Calculated properties

r2SCAN+rVV10 run on B5H9 (space group I4mm, no. 107) finished: density = 0.82 g/cm³, cohesive energy = 3.80 eV/atom [observed: density = 0.76 g/cm³ (tetragonal, single crystal)]
r2SCAN run on FeCo2Ir5 (space group C2/m, no. 12) finished: formation energy = -0.02 eV/atom
r2SCAN+rVV10 run on Mn2FeOF5 (space group Cm) finished: formation energy = -2.60 eV/atom
r2SCAN run on LuOs2Si2 (space group I4/mmm, no. 139) finished: density = 12.47 g/cm³, energy above competing phases = -96 meV/atom, states at Fermi level = 0.55 per eV per atom
r2SCAN+U run on Li4Fe3RuO8 (space group R-3m, no. 166) finished: magnetic moment = 1.00 μB/atom
r2SCAN run on Na3MnO4 (space group Pmn2_1, no. 31) finished: density = 2.68 g/cm³, energy above competing phases = -53 meV/atom, cohesive energy = 4.08 eV/atom
r2SCAN run on Cs3CuCoO4 (space group P-1, no. 2) finished: formation energy = -1.29 eV/atom
r2SCAN run on GdNi2Al3 (space group P6/mmm) finished: largest atomic moment = 7.15 μB, size of the spin polarisation at Fermi level = 21 %
r2SCAN run on Ac2CuTcO6 (space group P-1) finished: density = 8.94 g/cm³, cohesive energy = 5.98 eV/atom
r2SCAN+rVV10 run on YOs4P12 (space group Im-3, no. 204) finished: computed band gap = 0.00 eV [observed: band gap = 0 eV (filled skutterudite, a metal, no gap)]
r2SCAN run on Ba2Fe2Al2H13 (space group P1) (remark: the magnetic order is undecided) finished: size of the spin polarisation at Fermi level = 5 %, lead of parallel spins over the best other order = 1 meV per magnetic atom
r2SCAN run on Lu2RhAu3In2 (space group P-4m2) finished: magnetic moment = 0.00 μB/atom
r2SCAN run on YOs2P2 (space group I4/mmm, no. 139) finished: volume = 15.8 Å³/atom
r2SCAN linear response run on K2Ti2Sb2O (space group I4/mmm, no. 139) finished: Curie-Weiss temperature by linear response = 230 K
r2SCAN+U run on Li8Co3RuO12 (space group P3m1) finished: largest atomic moment = 1.13 μB, magnetisation = 0.06 T, size of the spin polarisation at Fermi level = 100 %, lead of parallel spins over the best other order = 448.1 meV per magnetic atom
r2SCAN+rVV10 run on SrPbO2 (space group Cm) finished: magnetic moment = 0.00 μB/atom